Compound	Case	Theory	Remark	Energetically favored charge state across the whole bandgap of monolayer (ML) WSe$_2$ [e]
V_O near the a-Al$_2$O$_3$/1L-WSe$_2$ interface	z = 4.3 Å into a-Al$_2$O$_3$ (z = 0 at interface 2), bonding neighbors: 3 Al	HSE06+D3(BJ)	one site in one model; shallow levels aren't counted; includes a wider rearrangement of the stack; the defect moves or rebonds away from this site; a lower structure may be missing	2